Calculated properties

r2SCAN predicts that a Ga atom (bonded to 4 O; 3.65 Å from the defect) at an O vacancy (charge +2; the missing O was bonded to 2 In and 1 Zn; nearest metals Zn at 2.1 Å, In at 2.4 Å, In at 2.4 Å, Zn at 3.0 Å and In at 3.3 Å) in amorphous In-Ga-Zn oxide (In:Ga:Zn = 5:1:6) (remark: not checked against measurements; a learned potential made the glass; includes a lasting rearrangement of the glass; without the cell's charged background, about 0.2 eV higher per unit of positive charge; with the core hole its sign may differ) has an initial-state gallium 1s core-electron binding energy minus its mean value in the film without defects of 0.09 eV and a Ga 1s binding energy shift without final-state effects, relative to the same atom in the absence of the defect of 0.26 eV.
HSE06 gives a vacancy of Si in α-quartz SiO2 (P3221) (net spin 1 μB at charge -1 and 0 μB at charge -2, in a metastable form at charge -1) (remark: one charge is never the lowest (negative U); such values missed their lab check) an emission linewidth at 0 K for electron capture by the -1 charge state of 0.68 eV and a 0 K emission peak width (FWHM) for capture of a VBM hole by the -2 charge state of 0.66 eV.
LAK ΔSCF on r2SCAN geometries predicts that an O atom (neighbours In at 2.18 Å (which has 6 O), In at 2.21 Å (6 O), In at 2.28 Å (7 O), In at 2.30 Å (6 O)) in amorphous indium gallium oxide with an atomic In:Ga ratio of 1:1 (quenched structure 4, no defects) (remark: not checked against measurements; a learned potential made the glass) has an O 1s core-level shift (CLS) from the mean O binding energy in the pristine film of -0.14 eV.
ωB97M-V//ωB97X-D3(BJ) predicts that the gas-phase dissociation Si(O)H⁻ → SiH⁻ + O (remark: not checked against measurements) has a 0 K dissociation energy of 6.87 eV.
HSE06 predicts that a Zn atom (bonded to 4 O at 1.94 to 2.05 Å; 0.1 Å into the amorphous InGaZnO4 from the interface) in a stack of amorphous SiO2 on amorphous InGaZnO4 (remark: one small model of the interface) has a ground-state IAO charge of Zn of 1.53 e.
r2SCAN predicts that an O atom (bonded to 4 Zn; 3.98 Å from the defect) at an O vacancy holding two H (charge +2; as one H on metal and a hydroxyl; the missing O was bonded to 3 In; nearest metals In at 2.1 Å, In at 2.2 Å, In at 2.9 Å, Zn at 3.5 Å and In at 3.6 Å) in amorphous indium zinc oxide with an atomic In:Zn ratio of 1:5 (remark: such values missed their lab check; a learned potential made the glass) has a ¹⁷O C_Q of -1.94 MHz and a ηQ of 0.65.
r2SCAN on HSE06 geometries predicts that Pt on Si's site next to interstitial C in diamond cubic Si (Fd-3m) (charge +1, spin 1/2, about Cs symmetry, nucleus: Si with 4 Si at 2.34 to 2.37 Å, 3.43 Å from the atom with the most spin, mean of 2 alike) (remark: the isotropic part lacks core polarization) has a ²⁹Si isotropic hf coupling (Axx + Ayy + Azz)/3 of -25.3 MHz and an axial spin-dipolar term b of the ²⁹Si A-tensor (A∥ = a_iso + 2b) of -3.66 MHz.
HSE06 on r2SCAN geometries gives an O atom (bonded to 1 In, 1 Ga and 2 Zn; 3.09 Å from the defect) at interstitial H (charge -1; as a hydroxyl; nearest metals Ga at 2.3 Å, Ga at 2.3 Å, Zn at 2.4 Å, Zn at 2.5 Å and In at 3.2 Å) in InGaZnO₄ quenched into the amorphous state at 270 K ps⁻¹ (remark: such values missed their lab check; a learned potential made the glass; metals trap two of the electrons, and in HSE06 such forms are almost never as stable as charge +1; includes a lasting rearrangement of the glass; the sign means little, as η is near 1) a ¹⁷O C_Q of 3.54 MHz.
CCSD(T)//ωB97X-D3(BJ) gives the ionizing collision of an electron with a free CF₂BrI molecule producing CF₂I + Br⁺ + 2e a thermochemical onset at 0 K of 14.34 eV.
r2SCAN predicts that S substituting for Co at the coincidence interface of CoAl(110) with Si-terminated 3C-SiC(111) (most stable site, one solute atom per 0.90 nm², matched at 8:11 surface cells, rotated by 12.4°, SiC strained by 3.1% and -3.3%) (remark: an idealized interface, with no sites tried inside the SiC; the host has moments that may be an artifact; the interface was relaxed in a higher electronic state) has a Voronoi volume VV of solute S of 14.3 Å^3.
HSE06 on r2SCAN geometries predicts that an O atom (neighbours Ga at 1.81 Å (which has 3 O), In at 2.10 Å (6 O), In at 2.25 Å (6 O); 2.85 Å from the defect) at an O vacancy (charge +1; the missing O was bonded to 1 Ga and 3 Zn; nearest metals Ga at 1.8 Å, Zn at 2.1 Å, Zn at 2.2 Å, Zn at 2.2 Å and In at 2.9 Å) in amorphous InGaZnO_x (In/Ga/Zn molar ratio 1/1/2) (remark: not checked against measurements; a learned potential made the glass; it may ionize in a larger cell; this form is never the stable one in HSE06) has an isotropic component of the ¹⁷O hyperfine tensor of -46.7 MHz, a principal ¹⁷O HFCC (smallest in magnitude) of -34.6 MHz, a principal ¹⁷O hyperfine coupling constant of intermediate magnitude of -35.5 MHz and a ¹⁷O hyperfine coupling Azz (largest-magnitude principal value) of -70.1 MHz.
optB88-vdW//rev-vdW-DF2 predicts that the elementary step *SiI₂OC(CH₃)(CHC(CH₃)(O)) → *acac + *SiI₂ over RuSi(110) (CsCl-type, Ru/Si-terminated) (acac: acetylacetonate) (remark: the same calculation in rev-vdW-DF2 missed its lab check) has an activation energy from the adsorbed reactant of 0.94 eV.